First-principles data

r²SCAN+rVV10 gives the (110) surface of La2SbTe3 [P4/nmm] a work function of 4.03 eV.
DFT-r2SCAN predicts that Ti6Ga2O(10-10) surface [P-3m1, No. 164] has a work function of 4.10 eV.